## gaseous SnMeBr3⁻, doublet, anion of: tribromo(methyl)tin
ωB97X-D3(BJ) results
maximum Br–Sn–C valence angle: 96 °